Simulation summary

HISS run on cubic SrCaAuAg (110) surface (space group F-43m, no. 216), 5.2 Å film (remark: doubtful) finished: electronic density of states near the Fermi level (within about 0.2 eV) = 0.552 states/eV per atom
DFT-r2SCAN run on Cu4GaTe5 (space group R3m) finished: electronic density of states near the Fermi level (within about 0.2 eV) = 0.558 states/eV per atom
DFT-PBEsol run on tetragonal TiVZn4 (110) surface (space group P4/mmm, no. 123), 9.6 Å film (remark: doubtful) finished: electronic density of states near the Fermi level (within about 0.2 eV) = 0.610 states/eV per atom, spin polarization ratio near the Fermi energy = -4.38 %, largest atomic spin magnetic moment = 1.310 μB
HISS run on TiPt5, (100) film, about 10 Å thick finished: electronic density of states near the Fermi level (within about 0.2 eV) = 0.514 states/eV per atom
r2SCAN+D3(BJ)-ATM run on Mg5Zn4 (space group I4/mmm), (100) surface, 4.4 Å film finished: electronic density of states near the Fermi level (within about 0.2 eV) = 0.463 states/eV per atom
DFT (LDA) run on MnNi3Ga, (110) film, about 8 Å thick (on the ordered crystal's own axes) finished: electronic density of states near the Fermi level (within about 0.2 eV) = 0.938 states/eV per atom, spin polarization ratio near the Fermi energy = 1.22 %, largest atomic spin magnetic moment = 3.323 μB
DFT-HSE06 run on LiNi2Si, (110) film, about 10 Å thick finished: electronic density of states near the Fermi level (within about 0.2 eV) = 0.411 states/eV per atom
DFT-PBEsol run on cubic CaMgAgGa (space group F-43m, no. 216) finished: electronic density of states near the Fermi level (within about 0.2 eV) = 0.471 states/eV per atom, average electron speed at the Fermi level = 7.406 10⁵ m/s, isotropic shear modulus μ (Hill approximation) = 21.78 GPa, isotropic Young's modulus in the Voigt–Reuss–Hill (VRH) scheme = 57.29 GPa, single-crystal elastic constant C11 = 68.25 GPa, single-crystal elastic constant C12 = 43.33 GPa
HSE12s run on tetragonal Zr3NbCu2 (110) surface (space group P4/mmm, no. 123), 9.3 Å film finished: electronic density of states near the Fermi level (within about 0.2 eV) = 0.958 states/eV per atom
DFT-PBEsol run on Mn2Pt5Zn, (100) film, about 8 Å thick ({110} on the underlying cubic axes), with Cr for the outermost Mn finished: electronic density of states near the Fermi level (within about 0.2 eV) = 0.941 states/eV per atom, spin polarization ratio near the Fermi energy = 47.26 %, largest atomic spin magnetic moment = 3.719 μB
vdW-DF3-opt2 run on LaSc2Rh9 (space group C2/m), (100) surface, 12.6 Å film finished: electronic density of states near the Fermi level (within about 0.2 eV) = 1.020 states/eV per atom
rMS-RPBEl run on tetragonal Y2PtIn (110) surface (space group P4/mmm, no. 123), 7.5 Å film (remark: doubtful) finished: electronic density of states near the Fermi level (within about 0.2 eV) = 0.931 states/eV per atom
HISS run on rhombohedral Co2Sb3 (space group R-3c, no. 167) finished: electronic density of states near the Fermi level (within about 0.2 eV) = 0.430 states/eV per atom
SCAN+rVV10 run on tetragonal Y4ScSe4 (space group I4/m, no. 87) finished: electronic density of states near the Fermi level (within about 0.2 eV) = 0.702 states/eV per atom
BLYP run on tetragonal MnIr4 (001) surface (space group I4/m, no. 87), 3.8 Å film (remark: not the ground state; doubtful) finished: electronic density of states near the Fermi level (within about 0.2 eV) = 1.559 states/eV per atom, spin polarization ratio near the Fermi energy = -4.79 %
HISS run on tetragonal Pd4Au5 (110) surface (space group I4/mmm, no. 139), 12.0 Å film finished: electronic density of states near the Fermi level (within about 0.2 eV) = 0.249 states/eV per atom